At the r2SCAN+rVV10 level, non-crystalline 41.7In2O3-25Ga2O3-33.3GeO2 (mol%) (remark: a learned potential made the glass) shows a harmonic vibrational heat capacity per unit mass at 500 K of 0.488 J/(g K) and a harmonic vibrational heat capacity per unit mass at 600 K of 0.505 J/(g K).

According to r2SCAN, amorphous W61Si39 (remark: a learned potential made the glass) has a harmonic vibrational heat capacity per unit mass at 500 K of 0.195 J/(g K) and a harmonic vibrational heat capacity per unit mass at 600 K of 0.197 J/(g K).